Simulation summary

At the r2SCAN level, ClGaTe (Pnnm, #58) shows a formation enthalpy of -0.86 eV per atom. At the r2SCAN+rVV10 level, ordered Cs0.5Rb0.25K0.25Br (R-3m, #166) shows a formation enthalpy of -1.99 eV per atom. According to r2SCAN+rVV10, KSbTe2 (R-3m, #166) has a formation enthalpy of -0.61 eV per atom. According to r2SCAN+rVV10, GePbS3 (Cc, #9) has a formation enthalpy of -0.49 eV per atom. According to r2SCAN+D4, Cl3Y (C2/m, #12) has a formation enthalpy of -2.67 eV per atom. Experimentally, it has a formation enthalpy of -2.591 eV/atom (monoclinic, 298 K). According to PBEsol, WMo4Te4Se6 (Cm) has a formation enthalpy of -0.49 eV per atom. At the r2SCAN+rVV10 level, MoO7Se2 (C2, #5) shows a formation enthalpy of -1.23 eV per atom. At the r2SCAN+rVV10 level, HfMgS4Tl2 (C2/c, #15) shows a formation enthalpy of -1.29 eV per atom. At the r2SCAN level, YPt2B2C (I4/mmm) shows a formation enthalpy of -0.69 eV per atom. At the vdW-DF3-opt2 level, OsPSb (Pmn2_1, #31) shows a formation enthalpy of -0.21 eV per atom. According to r2SCAN, Ir4Mn2P (I4/mmm, #139) has a formation enthalpy of -0.39 eV per atom. At the r2SCAN+rVV10 level, V3Ru3Si2 (R32) shows a formation enthalpy of -0.55 eV per atom. At the r2SCAN level, NaOSbSr2 (Pmma, #51) shows a formation enthalpy of -1.78 eV per atom. At the r2SCAN level, Ba2CdO7Si2 (P-42_1m, #113) shows a formation enthalpy of -2.92 eV per atom. According to r2SCAN, LaMgNiIn3 (Cmcm) has a formation enthalpy of -0.47 eV per atom. At the r2SCAN level, MoO4Zn (P2/c, #13) shows a formation enthalpy of -1.98 eV per atom. In the lab, MoO4Zn (P-1) shows a formation enthalpy of -1139.7 kJ/mol. At the r2SCAN+D4 level, AsLi (P3_221, #154) shows a formation enthalpy of -0.49 eV per atom. According to r2SCAN+rVV10, CaHNa2Sb (P4/mmm, #123) has a formation enthalpy of -0.71 eV per atom. At the r2SCAN level, CuH6La (R-3m, #166) shows a formation enthalpy of -0.10 eV per atom. At the r2SCAN level, Co2GeNiTa2 (Cmcm, #63) shows a formation enthalpy of -0.27 eV per atom. According to r2SCAN+rVV10, GeP4Sr4 (P-43n, #218) has a formation enthalpy of -1.16 eV per atom. At the r2SCAN+rVV10 level, ordered In0.5Ga0.5S (P-1, #2) shows a formation enthalpy of -0.70 eV per atom. According to rev-vdW-DF2, F2Ge (P2_12_12_1, #19) has a formation enthalpy of -2.17 eV per atom. When it is measured, the formation enthalpy is -157.3 kcal/mol (single crystal, 298 K, fluorine bomb calorimetry). According to r2SCAN, H2HgLa2 (I4/mmm, #139) has a formation enthalpy of -0.68 eV per atom. According to r2SCAN+rVV10, AlBaH5 (Pna2_1, #33) has a formation enthalpy of -0.46 eV per atom. According to r2SCAN, PRu2 (Pnma, #62) has a formation enthalpy of -0.44 eV per atom. At the r2SCAN level, Au3Hg2Sr (P6/mmm, #191) shows a formation enthalpy of -0.34 eV per atom. According to r2SCAN+rVV10, HgIn5Ni6 (Pmm2, #25) has a formation enthalpy of -0.17 eV per atom. According to r2SCAN, GaGeSn8 (P1, #1) has a formation enthalpy of 0.03 eV per atom. At the r2SCAN+rVV10 level, eta-N2Ti3 (R-3m, #166) shows a formation enthalpy of -1.73 eV per atom. At the r2SCAN level, MoNb4Sb4 (I4/m, #87) shows a formation enthalpy of -0.30 eV per atom. According to PBEsol, Pd5Cd4Si (P4/mmm) has a formation enthalpy of -0.47 eV per atom.